Computed values

compound & symmetry & system & functional & remark & result & expt. \\
\hline
HgTe & P3221 & Ge substituting for Te, 16.7% Ge & DFT-HSE06 & - & calculated widest gap near the Fermi level 0.477 eV; calculated gap between filled and empty levels 0.477 eV & undoped HgTe (F-43m): band gap = 0.0 eV (300 K) \\
Sr$_{3}$MnN$_{3}$ (0001) surface & P6$_{3}$/m & 5.2 Å film & DFT-PBEsol & - & work function 2.52 eV & - \\
MnTi$_{2}$O$_{4}$ & I4$_{1}$/amd & neutral $\mathrm{H_{i}}$, 28-atom cell, from the pure elements & DFT-r2SCAN & doubtful: it includes the strain energy of another functional's geometry & formation energy 0.59 eV & - \\
Ir$_{3}$CuAl$_{4}$ (110) surface & P4/mmm & 10.5 Å film & BEEF-vdW & - & work function 5.14 eV & - \\
Ti5Ir3 & P63/mcm & neutral H interstitial, 32-atom cell, from the pure elements & DFT-r2SCAN & - & formation energy -0.78 eV & - \\
Sc$_{2}$BiSbO$_{8}$ & Cmmm & - & DFT (LDA) & doubtful: it includes the strain energy of another functional's geometry & formation energy -2.53 eV/atom & - \\
Ti$_{4}$VO$_{8}$ & C2/m & neutral $\mathrm{Va_{Ti}}$ (site 3 of 3), 26-atom cell & GAM & - & density of states within about 0.4 eV of the Fermi level 0.352 states/eV per atom; spin polarisation near the Fermi level 14.27 %; net spin moment of the cell 1.973 μB; largest spin moment on one atom 1.551 μB & - \\
Ba$_{2}$In$_{2}$O$_{5}$ & Pmm2 & neutral $\mathrm{Va_{In}}$ (4-fold site), 36-atom cell & PBEsol+D3(BJ) & doubtful & net spin moment of the cell 2.982 μB & - \\
Ti$_{5}$NbCo$_{6}$ (001) surface & Immm & 11.7 Å film & DFT-HSE06 & doubtful: it includes the strain energy of another functional's geometry & surface energy 2.68 J/m2 & - \\
ScPtNiSn & F-43m & - & DFT-PBEsol & - & elastic constant C44 65.15 GPa; Poisson's ratio (Hill average) 0.411 & - \\
BiTlF6 & R-3 & Pb substituting for Bi, 1 in 4 & DFT-PBEsol & doubtful: it relaxed to a cell whose proportions differ from the given one's by over 8% & substitution energy 1.74 eV & - \\
Al$_{3}$NdB$_{4}$O$_{12}$ & R32, rhombohedral & neutral boron vacancy (site 1 of 2), cell size N$_{atoms}$ = 40 & DFT-PBEsol & - & mean outward shift of the defect site's first shell of neighbours 0.080 Å; largest shift of a host atom 0.080 Å & - \\
Sc$_{2}$ZrO & Cmmm & neutral $\mathrm{Va_{O}}$, 36-atom cell, from the pure elements & DFT-HSE06 & doubtful: it includes the strain energy of another functional's geometry & formation energy 5.98 eV & - \\
Hf2PdCu & P4/mmm & - & r2SCAN+rVV10+SOC & - & density of states within about 0.4 eV of the Fermi level 0.857 states/eV per atom & - \\
Eu$_{2}$Mg$_{4}$SiGe$_{3}$ & Amm2 & - & DFT-PBEsol & - & mean distance from Si to its 5 nearest neighbours 2.648 Å & - \\
Cr3S4-type Co$_{3}$Se$_{4}$ & - & - & DFT-PBEsol & - & net magnetic moment 0.05 μB/atom & - \\
HfCoAl$_{5}$ & P4/mmm & - & SCAN & - & density of states within about 0.4 eV of the Fermi level 0.331 states/eV per atom & - \\
RhCu4Al5 & P4/m & (110) surface, 4.6 Å film & DFT-PBEsol & - & surface energy 1.70 J/m2 & - \\
IrCu$_{2}$Al$_{3}$ & P4/mmm & neutral $\mathrm{Ir_{Cu}}$, 24-atom cell & r2SCAN+SOC & - & density of states within about 0.4 eV of the Fermi level 0.271 states/eV per atom & - \\
BaScSi (100) surface & P4/nmm & 11.9 Å film & MGGAC & - & work function 2.99 eV & - \\
Fe3Ga2 & R-3m & Hg substituting for Ga, 1 in 14 & DFT-r2SCAN & doubtful: the reference from which the result counts may be unsound & substitution energy 1.41 eV & - \\
Cd5ZnS4Te2 & P3m1 & neutral S vacancy (site 3 of 4), 36-atom cell & DFT-r2SCAN & - & mean outward shift of the defect site's first shell of neighbours -0.381 Å; largest shift of a host atom 0.454 Å & - \\
Be$_{12}$Cd$_{4}$Zn$_{8}$Te$_{23}$Br & P3m1 & - & DFT-PBEsol & doubtful: the moment doesn't fit the electron count, so bands are partly filled on this k-mesh & calculated widest gap near the Fermi level 0.428 eV; calculated gap between filled and empty levels 0.000 eV & - \\
MgHg$_{3}$Te$_{4}$ (11$\bar{2}$0) surface & R3m & 6.9 Å film & DFT-HSE06 & - & ionization energy 5.49 eV & - \\